Simulation summary

Q: What does r2SCAN give for NbTiO4 [I-4m2]?
A: The largest local magnetic moment (spin contribution) is 0.404 μ_B.

Q: What does r2SCAN give for the HgYCsSe3 (110) surface [Cmcm] (4.1-Å-thick slab)?
A: The ionisation energy is 5.1 eV.

Task: estimate the r2SCAN result for Bi3Se4 [R-3m].
Answer: electronic density of states near the Fermi level (within about 0.2 eV) 0.387 states/eV per atom

Task: estimate the PBEsol result for MoIn [Pm-3m].
Answer: electronic density of states near the Fermi level (within about 0.4 eV) 1.079 states/eV per atom and ΔH_mix from the Im-3m end members Mo and In 535.9 meV per atom

Q: What does WC give for the fluorite-type CoSi2 (111) surface [Fm-3m] (9.2-Å-thick slab) (remark: doubtful: it includes the strain energy of another functional's geometry)?
A: The γ_surf is 1.7 J/m².

Q: What does r2SCAN give for Al7Pt [Fmmm]?
A: The electronic density of states near the Fermi level (within about 0.4 eV) is 0.305 states/eV per atom.

Task: estimate the PET-MAD-S 1.6 (machine-learned potential) result for the TiWO4 (100) surface [Pmma] (7.9-Å-thick slab).
Answer: γ_surf 1.2 J/m²

Q: What does HSEsol give for the (100) surface of LaZnSbO [P4/nmm] (8.4 Å film)?
A: The calculated band gap is 1.2 eV.

Task: estimate the PBE result for the ordered TiGa0.5Al0.5 (110) surface [Pmmm] (4.6-Å-thick slab).
Answer: electronic density of states near the Fermi level (within about 0.2 eV) 1.581 states/eV per atom

Task: estimate the r2SCAN result for Bi substituting for Ge in WGe2 [I4/mmm] (1 in 18).
Answer: lattice parameter a 3.350 Å, c 8.298 Å, average bond length at the dopant site (10 nearest neighbors) 2.824 Å and volumetric strain based on volume per atom 2.996 %

Q: What does LDA give for Li4Zn4AsP3 [P-43m]?
A: The Γ-point frequency of the computational cell's topmost phonon branch is 415.6 cm-1 and the ΔE_mix vs. F-43m LiZnP and F-43m LiZnAs is 3.575 meV per atom.

Task: estimate the PBE result for the (11-20) surface of PdHfO3 [R-3] (11.0 Å film).
Answer: film thickness (nucleus to nucleus) 10.31 Å

Task: estimate the PBEsol result for a two-dimensional (2D) nanosheet of MoTaSe4 [Cm] (2-layer slab) (remark: doubtful: it includes the strain energy of another functional's geometry).
Answer: energy of cleavage 0.1 J/m²

Task: estimate the MACE-MPA-0 (machine-learned potential) result for a neutral vacant Mn site (Va_Mn) in MnCoKAs2 [I-4m2] (25-atom supercell, elemental reference states).
Answer: formation energy E_f 1.2 eV

Task: estimate the PET-OMat-S (machine-learned potential) result for a neutral Ni-on-Co antisite (Ni_Co) (site 2 of 2) in NiCo4Si10 [P-1] (30-atom supercell, elemental reference states).
Answer: formation energy E_f 0.1 eV

Task: estimate the LDA result for ZnCd4MgSe5S [Pm].
Answer: calculated density 5.259 g/cc, nearest-neighbor distance averaged over all atoms 2.496 Å, lattice parameter a 7.187 Å, cell length b 4.155 Å, c 10.22 Å and cell angle beta (conventional cell) 90.23 °